DFT results

Compound & Space group & System & Theory & Result \\
\hline
orthorhombic KCNS(010) & - & 13.1 Å thick layer & vdW-DF-C09 & electron affinity 1.66 eV \\
zinc-blende ZnPo(110) & - & 15.5 Å thick layer & r²SCAN & calculated smallest direct gap 0.854 eV \\
In$_{3}$Ga$_{2}$P$_{4}$Sb & R3m, No. 160 & - & GGA-PBEsol & lowest optical phonon at the zone centre (negative if imaginary) 27.11 cm⁻¹ \\
BaOsF$_{6}$(11$\bar{2}$0) & R$\bar{3}$m, No. 166 & 11.3 Å thick layer & HISS & ionization potential 7.45 eV \\